AlTlLi2Se4 (I-4), under biaxial strain of -2% in the (001) plane | DFT-r2SCAN (remark: without LO-TO splitting) | highest optical phonon frequency at Γ: 380 1/cm
Hg2LiBSe4 (I-4), (001) in-plane biaxial strain of +3%, no out-of-plane cell relaxation | DFT-HSE06 (remark: without LO-TO splitting) | highest optical phonon frequency at Γ: 545 1/cm